Computed values

With DFT-r2SCAN, we obtain for a (112) slab of Li$_{2}$MnSiS$_{4}$ [No. 82] a surface energy of 0.66 J/m². Calculations on the (110) surface of Cs2S3 [Cmc21] with r2SCAN+rVV10 yield a surface energy of 0.24 J/m². With DFT-r2SCAN, we obtain for a (10-11) slab of AlSiCN [No. 156] (remark: may be polar) a surface energy of 3.26 J/m². Calculations on the (110) surface of SrW2O6 [Pnma] with DFT-r2SCAN yield a surface energy of 1.13 J/m². With DFT-r2SCAN, we obtain for a (118) slab of Ba$_{2}$Zn$_{3}$As$_{2}$O$_{2}$ [No. 139] a surface energy of 0.70 J/m². Calculations on a (001) slab of SnAsSe [No. 52] with r2SCAN+rVV10 yield a surface energy of 0.15 J/m². With DFT-r2SCAN, we obtain for the (102) surface of Hg3BeS4 [I-42m] a surface energy of 0.29 J/m². Calculations on a (21-30) slab of hexagonal C40 TiSi$_{2}$ with DFT-r2SCAN yield a surface energy of 1.92 J/m². Calculations on the (0001) surface of Sn2Te3 [R-3m] with DFT-r2SCAN yield a surface energy of 0.06 J/m². With DFT-r2SCAN, we obtain for a (101) slab of Li$_{2}$TiTeO$_{6}$ [No. 34] a surface energy of 0.91 J/m². With DFT-r2SCAN, we obtain for the (103) surface of SrCu2S2 [I41/amd] a surface energy of 0.52 J/m². Calculations on a (131) slab of Sc$_{3}$Ge$_{7}$ [No. 65] with DFT-r2SCAN yield a surface energy of 0.89 J/m². With DFT-r2SCAN, we obtain for the (10-10) surface of Ti2GeN [P63/mmc] a surface energy of 1.47 J/m². With DFT-r2SCAN, we obtain for a (11-1) slab of ZrTaO$_{4}$ [No. 14] a surface energy of 0.89 J/m². With DFT-r2SCAN, we obtain for a (100) slab of Cr$_{8}$Re [No. 139] a surface energy of 2.40 J/m². Calculations on a (10-11) slab of YAl$_{3}$Cl$_{12}$ [No. 151] with r2SCAN+rVV10 yield a surface energy of 0.15 J/m².